Calculated properties

SrMgPt2Zn2 [P-3m1, No. 164] by r2SCAN => density of states at the Fermi energy including spin-orbit interaction 0.36 per eV per atom
La2NiSb4 [P-4m2, No. 115] by r²SCAN+rVV10 => density of states at the Fermi energy including spin-orbit interaction 0.50 per eV per atom
Ru3PtAl4 [Pmmm, No. 47] by r2SCAN => density of states at the Fermi energy including spin-orbit interaction 0.52 per eV per atom, cohesive energy with SOC 5.60 eV/atom
Ta2Ni [Fmmm] by r2SCAN => density of states at the Fermi energy including spin-orbit interaction 0.85 per eV per atom, cohesive energy with SOC 6.63 eV/atom
Rb3Np2HfS6 [C2/m, No. 12] by r²SCAN+rVV10 => density of states at the Fermi energy including spin-orbit interaction 0.41 per eV per atom
Sr2Ir3Sn [R-3m, No. 166] by r2SCAN => density of states at the Fermi energy including spin-orbit interaction 0.92 per eV per atom
La3Bi2Te [Immm] by r²SCAN+rVV10 => density of states at the Fermi energy including spin-orbit interaction 0.37 per eV per atom
NiRhIrO6 [P-31c, No. 163] by r²SCAN+U => density of states at the Fermi energy including spin-orbit interaction 0.44 per eV per atom